Simulation summary

- clean Si(001)-2x1 with its in-plane lattice constant changed by −1.5%, reaction AsH3(g) → AsH2* + H* (dissociative adsorption) at the two atoms of one dimer (bare Si and bare Si), 2.29 nm² cell: r²SCAN+rVV10 (remark: this method missed its lab check on barriers) surface reaction barrier from the adsorbed reactant, E_act 0.61 eV, ΔE‡ measured from the infinitely separated reactants -0.41 eV, Ea,rev 2.09 eV
- gas-phase dissociative electron attachment e⁻ + AlMe3(thf) → AlMe2(thf) + CH3⁻, thf: tetrahydrofuran: PBE0-D3(BJ)//ωB97X-D3(BJ) (remark: not checked against measurements) thermodynamic energy threshold E_thr at 0 K 3.59 eV
- an isolated pair of neutral Ar and Ru atoms, lowest electronic state found, relative to the separate atoms: scalar-relativistic LDA (remark: not checked against measurements) two-body interaction energy at 3.25 Å separation -0.088 eV
- gaseous SiCl(NMe2), name: chloro(dimethylamido)silicon: PBE0-D3(BJ)//ωB97X-D3(BJ) (remark: not checked against measurements) ionization energy without geometry relaxation 8.94 eV, adiabatic ionisation potential (AIP) 8.44 eV, AEA 0.32 eV, vertical photodetachment energy of the anion 1.25 eV
- gaseous Nb(OEt), name: ethoxoniobium: B2GP-PLYP-D3(BJ)//ωB97X-D3(BJ) (remark: not checked against measurements; spin-contaminated) vertical electron affinity 0.57 eV, AEA 0.61 eV, vertical photodetachment energy of the anion 0.64 eV
- Si0.5Ge0.5(100)-(2×1), with one H on each dimer atom, etch step (*Ge)2(*GeH)Si(OH) + H2O(g) → (*Ge)(*GeH)Si(OH)2 + *GeH (H2O breaking the Si-Ge back bond), at the Si that starts bonded to O at 1.66, Ge at 2.39, Ge at 2.39 and Ge at 2.46 Å, whose 2.39 Å bond breaks, 1.22 nm² cell: r²SCAN+rVV10 (remark: not checked against measurements; one random arrangement of the alloy) E_ads of the reactant (negative if bound) -0.54 eV, reaction energy from separated reactants to product -0.38 eV, relative energy of the product at the best site found (separated reactants as zero) -0.44 eV
- O vacancy near the interface of SiO2 on both polar faces of 4H-SiC, 5.0 Å into the amorphous SiO2 from interface 1, the Si face, (0001), of 4H-SiC against SiO2, at a site bonded to 2 Si: HSE (remark: one site in one model; this method missed its lab check) disproportionation energy U_eff for 2 D^q → D^(q+1) + D^(q−1), q = +1 -1.20 eV
- the reaction Al(CH3)2Cl* → Al(CH3)2* + Cl* on Ni(111): harmonic transition-state theory on RPBE//rev-vdW-DF2 (remark: a bond is so stretched that an adsorbate may be little more than its pieces; a pose with a barely broken bond is lower; the path may not begin at the reactant's pose; it probably has a faster way to split) 200 °C forward rate constant, log10(k/s⁻¹) 12.4, 300 °C forward rate constant, log10(k/s⁻¹) 12.3, 400 °C forward rate constant, log10(k/s⁻¹) 12.3
- the Σ17 (410)[001] symmetric tilt grain boundary in rutile SnO2: r²SCAN (remark: not checked against measurements; a lower structure may exist; may depend on the cell's size) grain boundary formation energy 1.621 J/m^2, volume expansion per unit grain boundary area 0.31 Å
- WO + O⁺ + 2e⁻ channel in the electron ionization of gas-phase WO2: B2GP-PLYP-D3(BJ)//ωB97X-D3(BJ) (remark: not checked against measurements; a ground state's spin is unsure) thermodynamic energy threshold E_thr at 0 K 20.54 eV
- 4H-SiC, point defect W(Si), 4H polytype, charge +1, spin 1/2, on the quasi-cubic site of Si, about Cs symmetry, nucleus: W with 4 C at 1.98 to 2.01 Å, part of the defect and with the most spin: PBEsol on HSE06 geometries net spin within the atom's Voronoi cell 0.614 electrons
- WSi2 (I4/mmm), suspended (001)-oriented film, 0.78 nm in thickness,, 6 atomic layers, both faces Si-terminated and cut 1.29 Å above the next W layer: RPBE on rescaled r²SCAN geometries density of states at the Fermi level 0.724 states/(eV atom)